When the recoil ejection of N from the surface of bare θ-TaN(0001), ending in Ta (PKA: N with 6 N–Ta bonds to the surface, depth from topmost atom: 1.47 Å, direction: outward normal, cell: 0.89 nm², temperature: 0 K) is calculated with r²SCAN molecular dynamics (remark: not checked against measurements; r2SCAN probably overstates the slab's magnetism), the outward kinetic energy of escaped nitrogen (estimated, 11.13 eV recoil) is 0.52 eV and the outward kinetic energy of escaped nitrogen (estimated, 13.27 eV recoil) is 2.88 eV.